DFT results

NEt3 adsorbed on dried amorphous SiO2, with strained, exposed Si and 1.4 free OH per nm², non-dissociative adsorption, θ = 0.69 nm⁻² by r²SCAN+rVV10 (remark: one small patch, and a learned potential made the glass; the surface is metastable, as it has a lower form) → min. d(N–Si), adsorbate N to surface Si 1.96 Å, largest change in C–N bond distance upon adsorption 0.071 Å, largest change in C–H bond distance upon adsorption -0.015 Å
clean m-ZrO2(-111), Cl atom (in Cl4Si2; bonded to Si; Cl-Si 2.05 Å) of reacted Si2Cl6 (split into Cl4Si2 (on O and Zr) and 2 × Cl (on Zr)), at a coverage of 0.75/nm² by PBEsol ΔSCF on r²SCAN+rVV10 geometries (remark: not checked against measurements; other products may be lower) → ΔE_B(Cl 2p3/2) relative to Si-bonded Cl in Si2Cl6 gas -0.79 eV
gaseous HfCl4(PH3), name: tetrachloro(phosphine)hafnium by binary-encounter-Bethe (BEB) theory on Hartree-Fock orbitals with an ωB97M-V threshold (remark: not checked against measurements; Hartree-Fock's electronic state may differ from DFT's) → σ_max (total electron-impact ionization) 19.8 Å², electron energy at the peak of the ionisation cross section 70 eV
the reaction MoO(CH3)Cl3* → MoOCl3* + CH3* on Mo(321) by rev-vdW-DF2 (remark: this method puts whole depositions too far uphill) → surface reaction energy ΔE, each adsorbate in its own cell -1.08 eV
clean Ru(0001), ordered monolayer of the thiol C10H5F17S (R-SH → RS* + ½ H2, R = 1H,1H,2H,2H-perfluorodecyl), 2.65 molecules/nm², 1 per cell by BEEF-vdW on rev-vdW-DF2 geometries (remark: this kind of calculation missed its lab check; such changes were mostly too negative) → change in work function after coating (Δφ) -0.86 eV
additional B atom in a-MoN, ensemble average over cells, no zero-point contribution by RPBE on rescaled r²SCAN geometries (remark: not checked against measurements; the chain of hops may not join up in DFT; for H in metallic glasses such barriers are mostly above the measured ones; a learned potential made the glass) → activation energy of permeation (per atom, from α-rhombohedral B) 1.91 eV, diffusivity activation energy (E_a) 2.50 eV
gaseous 1-isopropylcyclopentadiene (iPrCpH), C atom (bonded to 2 H and 2 C), isolated-molecule calculation by HSE06 ΔSCF on r²SCAN+rVV10 geometries → C 1s photoelectron peak position on a vacuum-referenced binding-energy scale calibrated with one experimental line 290.65 eV, C 1s core-level shift with respect to C bound to 4 H atoms in gaseous CH4 -0.19 eV
amorphous In-Ga-Zn oxide (In:Ga:Zn = 4:1:1), O atom (bonded to 2 In and 1 Zn; 3.60 Å from the defect) at interstitial H (charge -1; as a hydroxyl; nearest metals Zn at 2.3 Å, Ga at 2.5 Å, In at 2.5 Å, Zn at 2.7 Å and Ga at 2.8 Å) by r²SCAN (remark: not checked against measurements; a learned potential made the glass; it may ionize in a larger cell; metals trap two of the electrons, and in HSE06 such forms are almost never as stable as charge +1; without the cell's charged background, about 0.2 eV higher per unit of positive charge; with the core hole its sign may differ) → initial-state contribution to the O 1s binding energy shift from the average over O atoms in the defect-free film -0.41 eV, initial-state contribution to the O 1s binding energy shift, referenced to the same atom with no defect present 0.04 eV
Ge–Si bond oxidation by aqueous H2O2/NH3 in the GeH2(SiH3)-SiH3 cluster model of SiGe, 3 more explicit waters, c(etchant) = 1 mol/L, etchant preassembled, oxidation in multiple steps by ωB97M-V/SMD//B3LYP-D4 (remark: this method missed its lab check; the change with temperature is unreliable; the vibrations don't confirm a saddle; ωB97M-V's barriers for Ge and SiGe are far above those from measured etch rates) → free energy of activation ΔG_act (80 °C, max. rise from reactants or any prior minimum) 87.4 kJ/mol, log10 of the per-bond transition state theory rate in s⁻¹ at 80 °C with 1 M preformed etchant complex -0.1
monoclinic (P21/c) Hf0.5Zr0.5O2 where V occupies 6.25% of the cation sites and N occupies 3.12% of the anion sites, fully relaxed, single Hf15Zr15V2O62N2 SQS by r²SCAN+rVV10 (remark: not checked against measurements) → smallest of the three pseudocubic lattice parameters 5.106 Å, intermediate axis length of the pseudocubic unit cell 5.176 Å, longest edge of the pseudocubic cell 5.280 Å
polar orthorhombic Hf0.5Zr0.5O2 with Sn substituting for 6.25% of the cations, (001) film, biaxial strain ε = 0%, one quasi-random cation arrangement in a Hf15Zr15Sn2O64 cell by DFT-LDA (remark: not checked against measurements) → mean static dielectric constant at fixed strain 22.5, through-thickness static dielectric constant at fixed strain 23.4, direction-averaged optical permittivity 5.32, static relative permittivity ε_r along the long axis a at constant strain 19.8, static relative permittivity ε_r along the b axis at constant strain 24.5, static dielectric constant parallel to the polarization axis c at constant strain 23.4
OH-terminated amorphous TiO2 (4.1 OH nm⁻²), reaction O-H* + Ru(EtCp)2 → O-Ru(EtCp)* + EtCpH (Ru(EtCp)2 = bis(ethylcyclopentadienyl)ruthenium) at a full inhibitor layer of aniline (bound by aniline + OH* → C6H6N* + H2O; 2.7 per nm²), less one molecule per cell,, in-plane cell area 1.46 nm² by rev-vdW-DF2//r²SCAN+rVV10 (remark: not checked against measurements; an unconfirmed saddle; one patch of a glass that a learned potential made) → transition-state energy referenced to the reactants at infinite separation 0.94 eV, E_TS − E_IS, with the adsorbed state as initial state (IS) 1.94 eV, transition-state energy difference between the inhibited and uninhibited surfaces (inhibited − uninhibited, each at its best site) 0.48 eV
cobalt disilicide [Fm-3m], Ge_Co, element-rich limits at μ_i = μ_i(pure element) or where a vacancy formation energy reaches zero, other compounds neglected by r²SCAN (remark: not checked against measurements) → defect formation energy of dissolved Ge, Co-rich chemical potentials, bulk Ge reference 2.26 eV, defect formation energy of dissolved Ge, Si-rich chemical potentials, bulk Ge reference 1.03 eV
inward diffusion of O at the Al/Rh-terminated RhAl(110) surface, the most weakly bound atom of an adsorbed layer of 5.3 O atoms/nm² (4 per cell), with the others left on the surface, from its most stable site on the surface to that up to 2.15 Å deep by r²SCAN+rVV10 + harmonic transition-state theory on rescaled rev-vdW-DF2 geometries and vibrations (remark: not checked against measurements) → log₁₀(k/s⁻¹) at 200 °C -13.5, log₁₀(k/s⁻¹) at 300 °C -8.9, log₁₀(k/s⁻¹) at 400 °C -5.7
the gas-phase dissociative ionization e⁻ + CI2 → CI⁺ + I + 2 e⁻ by B2GP-PLYP-D3(BJ)//ωB97X-D3(BJ) (remark: this method's mean absolute error is over its lab check's limit) → thermochemical onset at 0 K 10.55 eV
surface reaction TiF4* + SiH3* ⟶ TiF3* + SiH3F* on the Si-terminated C54-TiSi2(111) slab by rev-vdW-DF2 (remark: this method missed its lab check; only an estimate, as no saddle converged) → E_a relative to separately adsorbed reactants 0.51 eV
pristine am-InGaZnO4 surface, C atom (in C2H8NSi; bonded to 3 H and N; C-N 1.48 Å) of reacted SiH3(NMe2) (split into C2H8NSi (on O and Zn) and H (on Ga)), at a coverage of 0.86/nm² by HSE06 ΔSCF on r²SCAN+rVV10 geometries (remark: not checked against measurements; one small patch, and a learned potential made the glass; other products may be lower) → core-level C 1s binding-energy shift (relative to C bonded to 3 H and N in gaseous SiH3(NMe2)) 0.64 eV
complex formation in water (H2O2 + [WO3(O2)]²⁻ → [WO(O2)2(OH)2]²⁻), ligand, in any protonation state: peroxide by PBE0-D3(BJ)/SMD//B3LYP-D4 with no outer waters (remark: not checked against measurements, and ωB97M-V/SMD's mean absolute error on binding constants is 8.1 log units) → log10(K_eq) at T = 25 °C 1.1
In-Zn-O in the amorphous phase (In:Zn at. ratio 2:1), Zn atom (bonded to 4 O; 3.43 Å from the defect) at an O vacancy holding one H (charge +1; as H on metal; the missing O was bonded to 2 In and 2 Zn; nearest metals In at 2.1 Å, Zn at 2.2 Å, Zn at 2.6 Å, In at 2.6 Å and Zn at 3.3 Å) by r²SCAN (remark: not checked against measurements; a learned potential made the glass; without the cell's charged background, about 0.2 eV higher per unit of positive charge; with the core hole its sign may differ) → initial-state contribution to the Zn 1s binding energy shift from the average over Zn atoms in the defect-free film 0.27 eV, initial-state contribution to the Zn 1s binding energy shift, referenced to the same atom with no defect present -0.05 eV
rocksalt tin arsenide [Fm-3m] by GGA-PBEsol → a-axis length 5.713 Å [lab value: a = 5.72 Å (rock-salt)]
substitutional Mo on the Ru site in amorphous Ru50Ti50, sample mean, one value per site by RPBE on r²SCAN geometries (remark: not checked against measurements; a learned potential made the glass) → substitutional defect formation energy (bulk Mo and bulk Ru reservoirs) 0.82 eV
AlCl2I(ads) → AlClI(ads) + Cl(ads) on Al-terminated γ-TiAl(110) by rev-vdW-DF2 (remark: this method missed its lab check) → activation energy from the adsorbed reactant 0.18 eV, E_TS relative to the gas-phase reactant -1.94 eV
amorphous ZrO2 on an amorphous Al2O3 substrate, O atom (bonded to 3 Al at 1.73 to 2.00 Å; 4.0 Å from the defect's centre; 2.6 Å into the amorphous Al2O3 from the interface) at interstitial H (charge -1; 0.3 Å into the amorphous ZrO2 from the interface) in a stack by PBEsol ΔSCF on HSE06 geometries (remark: atoms' shifts narrowly missed their lab check; one small model of the interface) → O 1s chemical shift relative to the same atom in the absence of the defect -0.20 eV, initial-state part of the defect-induced O 1s BE shift (same atom, with vs. without the defect) -0.19 eV, screening part of the defect-induced O 1s core-level shift (same atom, with vs. without the defect) -0.01 eV
Si0.5Ge0.5(100)-(2×1), with one H on each dimer atom, reaction Si-H* + BCl3 → Si-BCl2* + HCl (ligand exchange on a hydrogen-ended surface), 1.22 nm² cell by rev-vdW-DF2//r²SCAN+rVV10 (remark: not checked against measurements; one random arrangement of the alloy) → surface reaction barrier from the adsorbed reactant, E_act 1.37 eV, apparent barrier referenced to separated reactants 1.11 eV, reverse activation energy from the adsorbed products 0.75 eV, overall activation energy, largest rise from any state to a later one, with desorption included 1.37 eV
Si(100)-(2×1):H with H–Si–Si–H dimers, N atom (in C4H12NSi; bonded to 2 C and Si) of the adsorbed product of the step Si-H* + SiH2(NEt2)2 → Si-SiH2(NEt2)* + HNEt2, at a coverage of 0.85/nm² by PBEsol ΔSCF on r²SCAN+rVV10 geometries (remark: its lab check passed, but had no case like this; the product may have lower forms) → N 1s binding energy (referenced to the vacuum level of the adsorbate-free surface, calibrated to one measured line) 402.94 eV
gas-phase electron-impact dissociative ionization SnO(OH)2 + e⁻ → O⁺ + Sn(OH)2 + 2e⁻ by r²SCAN-D4//ωB97X-D3(BJ) (remark: not checked against measurements) → thermochemical onset at 0 K 16.22 eV
gas-phase reaction NiCl2 → NiCl + Cl by rev-vdW-DF2//PBE0-D3(BJ) → reaction enthalpy at 298 K 378.8 kJ/mol
clean m-HfO2(001), etch step SF6(g) → 2 F (each on 2 Hf) + SF4 (on 1 O) (SF6 breaking its S-F bond), 1.06 nm² slab cell by RPBE//r²SCAN+rVV10 (remark: not checked against measurements; the surface is metastable, as it has a lower form) → forward activation barrier starting from the adsorbed reactant 0.87 eV, energy of the TS referenced to the separated reactants 1.27 eV, barrier height for the reverse reaction 3.48 eV, max_(i<j) (E_j − E_i) along the reaction path 1.27 eV
formation of CoH(NH2)Cl2 from CoCl2 and NH3 by gas-phase oxidative addition by ωB97X-D3(BJ) (remark: a species has a lower, rearranged form; a species is a high-lying doublet, not what would really form) → molar reaction entropy Δ_rS at T = 298 K and p = 1 bar -129.3 J/(mol K), ΔZPVE from reactants to products -3.8 kJ/mol
perovskite BaTiO3 with 1 Y for Ti and 1 Ta for Ti in 8 formula units, lowest arrangement found, stress-free, space group Cm, pseudocubic axes a ≤ b ≤ c, single domain at 0 K and fixed strain by GGA-PBEsol (remark: the same calculation in r2SCAN+rVV10 missed its lab check; the cell is polar, so this may be a frozen ferroelectric's response) → minimum principal static relative permittivity 24.9, intermediate principal value of the static permittivity tensor 62.6, maximum static dielectric eigenvalue ε_max 78.8
H-covered GaN(000-1), reaction GaCH3(g) + H* → GaH(CH3)* (insertion in a surface bond) at a surface N atom, H on three top atoms in four, 1.05 nm² cell by transition-state theory on rev-vdW-DF2//r²SCAN+rVV10 (remark: not checked against measurements) → log10(rate/s⁻¹) per free site from the gas at 1 Torr, 700 °C 2.5, log10(rate/s⁻¹) per free site from the gas at 1 Torr, 900 °C 2.5, log10(rate/s⁻¹) per free site from the gas at 1 Torr, 1100 °C 2.6, base-10 logarithm of the rate constant (s⁻¹) at 700 °C, with the adsorbed state as the initial state 8.0, base-10 logarithm of the rate constant (s⁻¹) at 900 °C, with the adsorbed state as the initial state 8.9, base-10 logarithm of the rate constant (s⁻¹) at 1100 °C, with the adsorbed state as the initial state 9.5
delta′-Al3Li [Pm-3m], r2SCAN structure by GGA-PBEsol → Sharvin conductance per unit area through the (001) plane 0.936 ×10¹⁵ S/m², Sharvin conductance per unit area through the (110) plane 0.947 ×10¹⁵ S/m², Sharvin conductance per unit area through the (111) plane 0.921 ×10¹⁵ S/m²